Computed values

With DFT-PBEsol, we obtain for ZnCdH2O2F2 in Pm a mean electron effective mass of 0.36 m_e.
With hybrid DFT (HSE06), we obtain for Ba2Sn3PbO6 in P1 (remark: doubtful: it includes the strain energy of another functional's geometry) an energy of mixing from BaSn2O3 and BaPb2O3 in the C2/c structure of -5.493 meV/atom.